First-principles data

DFT (PBEsol) gives Sc3InN4 in R-3m (-4.5% uniaxial strain along [0001]) a calculated min. direct gap of 1.688 eV.

HSE06@PBE gives ordered In₀.₅GaAl₀.₅O₃ in Cm (+2% uniaxial strain parallel to [010]) a calculated min. direct gap of 3.982 eV.